Simulation summary

amorphous SiO2 surface bearing 4.1 OH groups per nm², tetrakis(dimethylamido)hafnium adsorbed on a full inhibitor layer of trimethoxy(phenyl)silane (bound by SiPh(OMe)3 + H* → SiC8H11O2* + CH4O; 2.1 per nm²), 1.45 nm² periodic slab model by HSE06-D3(BJ)//r2SCAN+rVV10 (remark: not checked against measurements; one patch of a glass that a learned potential made; the slab has a lower form) -> energy change on adsorption of the intact molecule (negative if bound) -0.90 eV
amorphous Al2O3 surface bearing 7.2 OH groups per nm², bis(ethylcyclopentadienyl)ruthenium adsorbed on a full inhibitor layer of ethanol (bound by EtOH + OH* → C2H5O* + H2O; 5.4 per nm²), less one molecule per cell,, 1.11 nm² periodic slab model by ωB97M-V//r2SCAN+rVV10 (remark: not checked against measurements; one patch of a glass that a learned potential made; the slab has a lower form) -> energy change on adsorption of the intact molecule (negative if bound) -0.98 eV
clean W(110) surface, tris(tert-butoxy)(hydroxy)silane adsorbed, 1.13 nm² periodic slab model by RPBE//r2SCAN+rVV10 (remark: not checked against measurements; crowded by its periodic images; the adsorbed molecule has a nearly broken bond) -> energy change on adsorption of the intact molecule (negative if bound) 1.51 eV
a-Si3N4 surface bearing 4.3 NH2 groups and 4.3 NH groups per nm², tricarbonyl(trimethylenemethane)ruthenium adsorbed on a full inhibitor layer of trichloro(propyl)silane (bound by Si(nPr)Cl3 + H* → SiC3H7Cl2* + HCl; 2.6 per nm²), less one molecule per cell,, 1.16 nm² periodic slab model by r2SCAN+rVV10 (remark: not checked against measurements; one patch of a glass that a learned potential made; the slab has a lower form) -> energy change on adsorption of the intact molecule (negative if bound) -0.52 eV
amorphous Ta2O5 surface bearing 4.7 OH groups per nm², MoCl5 adsorbed on a full inhibitor layer of acetic acid (bound by AcOH + OH* → C2H3O2* + H2O; 3.9 per nm²), 1.27 nm² periodic slab model by r2SCAN+rVV10 (remark: not checked against measurements; one patch of a glass that a learned potential made; the slab has a lower form) -> energy change on adsorption of the intact molecule (negative if bound) -1.47 eV
bare TiN(100), CF3COOH adsorbed, 1.16 nm² cell by rev-vdW-DF2//r2SCAN+rVV10 (remark: not checked against measurements) -> energy change on adsorption of the intact molecule (negative if bound) -1.25 eV
amorphous HfO2 surface bearing 6.7 OH groups per nm², HfI4 adsorbed on a full inhibitor layer of bis(dimethylamino)dimethylsilane (bound by SiMe2(NMe2)2 + H* → SiC4H12N* + C2H7N; 1.7 per nm²), 1.19 nm² periodic slab model by HSE06-D3(BJ)//r2SCAN+rVV10 (remark: not checked against measurements; one patch of a glass that a learned potential made) -> energy change on adsorption of the intact molecule (negative if bound) -0.98 eV
bare Mo(110), MoCl5 adsorbed on a full inhibitor layer of benzenethiol (bound by PhSH → C6H5* + S* + ½ H2; 2.0 per nm²), 1.54 nm² cell by rev-vdW-DF2//r2SCAN+rVV10 (remark: not checked against measurements) -> energy change on adsorption of the intact molecule (negative if bound) -2.14 eV
clean Ru(0001) surface, MoCl5 adsorbed on a full inhibitor layer of ethanol (bound by EtOH → C2H5O* + ½ H2; 5.7 per nm²), less one molecule per cell,, 1.57 nm² periodic slab model by optB88-vdW//r2SCAN+rVV10 (remark: not checked against measurements; the inhibitors move aside, over an unknown barrier) -> energy change on adsorption of the intact molecule (negative if bound) -4.25 eV
bare Cu(111), trimethylaluminium adsorbed on a full inhibitor layer of butanethiol (bound by BuSH → C4H9S* + ½ H2; 6.1 per nm²), less one molecule per cell,, 1.48 nm² cell by optB88-vdW//r2SCAN+rVV10 (remark: not checked against measurements) -> energy change on adsorption of the intact molecule (negative if bound) -0.58 eV